DFT results

atomic F adsorbed on hydroxylated α-Al2O3(0001), with 5.1 terminal OH and 5.1 bridging OH per nm², areal density of adsorbates: 0.73 nm⁻²
functional: HSE06-D3//r2SCAN+rVV10
remark: not checked against measurements; the gap nearly closes, so it's sensitive to the cell and method; a bond of the surface opens
E_ads (negative for stable adsorption): -1.76 eV
adsorption energy relative to ½ F2: -0.99 eV